Simulation summary

triclinic Al17O21N3 (P1, #1) was studied in HSE06, where its net moment equals 0.0 μB/atom. Within r²SCAN, orthorhombic Pd4PbSb3 (Imm2, #44) is found to have a net moment of 0.0 μB/atom. Within r2SCAN+rVV10, K2PbBi2 (C2/m) is found to have a net moment of 0.0 μB/atom. Within r²SCAN, hexagonal W2N (P63/mmc, #194) is found to have a net moment of 0.0 μB/atom. Zr6FeTe2 (P-62m) was studied in r²SCAN (remark: the magnetic order is undecided), where its net moment equals 0.1 μB/atom. Within r²SCAN, monoclinic Fe5Ga3Ge2 (C2/m, #12) is found to have a net moment of 0.0 μB/atom. monoclinic La2Hf3O9 (C2/m, #12) was studied in r2SCAN+rVV10, where its net moment equals 0.0 μB/atom. Within r²SCAN, cubic CaTa2O6 is found to have a net moment of 0.0 μB/atom. hexagonal ScHBr2 (P63/mmc, #194) was studied in rev-vdW-DF2, where its net moment equals 0.0 μB/atom. hexagonal Ti5Sn3 (P63/mcm, #193) was studied in LDA, where its net moment equals 0.0 μB/atom. Within r²SCAN, tetragonal double perovskite Sr2CdWO6 is found to have a net moment of 0.0 μB/atom. monoclinic Mn3Ga2Al2 (C2/m, #12) was studied in r²SCAN, where its net moment equals 0.0 μB/atom.